Calculated properties

magnesium copper aluminum selenide (Mg₂CuAlSe₄) [I-42m, #121], +1.5% (100) biaxial strain / DFT-PBEsol (remark: without LO-TO splitting) / maximum zone-center phonon frequency (no LO-TO splitting): 341 cm-1
TaTi₃Mo₄ intermetallic [Pmm2, #25] / DFT-PBEsol (remark: without LO-TO splitting) / maximum zone-center phonon frequency (no LO-TO splitting): 332 cm-1
LaMgGa₂Al intermetallic [I-4m2, #119] / DFT-HSE06 (remark: without LO-TO splitting) / maximum zone-center phonon frequency (no LO-TO splitting): 277 cm-1
LuSeF [P4/nmm, #129] / DFT-r2SCAN (remark: without LO-TO splitting) / maximum zone-center phonon frequency (no LO-TO splitting): 322 cm-1
Sn₅Ge₄Si₃ [P3m1, #156] / DFT-r2SCAN (remark: without LO-TO splitting) / maximum zone-center phonon frequency (no LO-TO splitting): 368 cm-1
C15 TaV₂ [Fd-3m, #227], -3% axial strain in the [110] direction / DFT-PBEsol (remark: without LO-TO splitting) / maximum zone-center phonon frequency (no LO-TO splitting): 378 cm-1
Ni3PtN [Pm-3m] / optB88-vdW (remark: without LO-TO splitting) / maximum zone-center phonon frequency (no LO-TO splitting): 433 cm-1
rutile stannic oxide, shear strain of +2.4% between the [001] and [110] directions / DFT-HSE06 (remark: without LO-TO splitting) / maximum zone-center phonon frequency (no LO-TO splitting): 776 cm-1 [experimental value: unstrained SnO2 (rutile, P42/mnm): highest zone-centre phonon 776 cm⁻¹ (B2g Raman)]
Ti₃Pt₂Ga intermetallic [P4/mmm, #123] / PET-OMAD-S (machine-learned potential) (remark: without LO-TO splitting) / maximum zone-center phonon frequency (no LO-TO splitting): 278 cm-1
Ta₃Pd intermetallic [Pm-3n, #223] / PET-OMAD-S (machine-learned potential) (remark: without LO-TO splitting) / maximum zone-center phonon frequency (no LO-TO splitting): 241 cm-1
Ti3Mo3Ge2Si [P-62m], +2% uniaxial strain along [0001], other dimensions held / DFT-PBEsol (remark: without LO-TO splitting) / maximum zone-center phonon frequency (no LO-TO splitting): 447 cm-1
Pb₂SnS₂Te [P-3m1, #164] / DFT-PBEsol (remark: without LO-TO splitting) / maximum zone-center phonon frequency (no LO-TO splitting): 215 cm-1
magnesium yttrium nitride (MgY₃N) [Pmmm, #47] / DFT-HSE06 (remark: without LO-TO splitting) / maximum zone-center phonon frequency (no LO-TO splitting): 367 cm-1
ordered Sc₀.₅Ga₀.₅N [R-3m, #166] / DFT-PBEsol (remark: without LO-TO splitting) / maximum zone-center phonon frequency (no LO-TO splitting): 639 cm-1
ZrRuIrAl intermetallic [F-43m, #216] / DFT-r2SCAN (remark: without LO-TO splitting) / maximum zone-center phonon frequency (no LO-TO splitting): 284 cm-1
1T-platinum diselenide, +0.5% axial strain in the [11-20] direction / HSE06+D3(BJ) (remark: doubtful: it relaxed to a cell whose proportions differ from the given one's by over 8%; without LO-TO splitting) / maximum zone-center phonon frequency (no LO-TO splitting): 241 cm-1